Calculated properties

hybrid DFT (HSE06) predicts that Ti2VNi in P4/mmm has a density of states within about 0.2 eV of the Fermi level of 0.778 states/eV per atom, a mean Fermi velocity of 4.248 10⁵ m/s, an elastic constant C11 of 140.2 GPa, an elastic constant C12 of 236.3 GPa, an elastic constant C13 of 123.2 GPa and an elastic constant C33 of 232.1 GPa. DFT (r2SCAN) gives V4TiO8 in C2/m (remark: not the ground state) a largest spin moment on one atom of 1.676 μB. rSCAN gives Cu3Au-type VPt3 a density of states within about 0.2 eV of the Fermi level of 0.976 states/eV per atom, a mean Fermi velocity of 3.092 10⁵ m/s, a spin polarisation near the Fermi level of 65.79 % and a largest spin moment on one atom of 1.871 μB. When VPt3 (phase not stated) is measured, the ordered moment is 1 μB (for V, 1.7 K, atomically ordered). DFT-PBEsol predicts that Li2BaSnO4 in I-42m has a static permittivity of 10.9. DFT (r2SCAN) gives Mg3BN3 (magnesium boron nitride) in P4/mmm (remark: without LO-TO splitting) a top optical phonon of 1778 cm-1. DFT (LDA) gives Ta in Im-3m (-0.5% biaxial strain in the (111) plane) a resistivity times mean free path, ρλ (in the basal plane) of 4.161 10⁻¹⁶ Ω m², a resistivity times mean free path, ρλ (along c) of 4.120 10⁻¹⁶ Ω m², an energy relative to the unstrained cell of 0.613 meV/atom and a mean in-plane stress, positive in tension of -1.399 GPa. DFT (r2SCAN) predicts that NiRhCo8 in P4/m has a density of states within about 0.4 eV of the Fermi level of 0.902 states/eV per atom, a spin polarisation near the Fermi level of -68.61 %, a highest zone-centre vibration of the computed cell of 250.4 cm⁻¹, a largest spin moment on one atom of 2.003 μB and an energy of mixing from RhCo4 and NiCo4 in the I4/m structure of 4.563 meV/atom. LAK gives Hg2Cd2Se3Te in Pm (-0.75% biaxial strain in the (100) plane) (remark: doubtful: so small a gap may close between the k-points) a theoretical band gap of 0.03 eV. DFT-PBEsol gives CsIrTe2 in R-3m (+0.75% uniaxial strain along [0001]) (remark: doubtful) a mean electronic relative permittivity of 13.38 and a long-wavelength refractive index (mean over directions) of 3.657. PET-MAD-S 1.6 (machine-learned potential) gives HfLi2 in P6/mmm (remark: without LO-TO splitting) a top optical phonon of 406 cm-1. DFT (LDA) gives Y3SbTe2 in Immm a volume of 27.6 Å³/atom. r2SCAN+SOC gives InAl6Sb3As4 in C2/m a volume of 21.1 Å³/atom.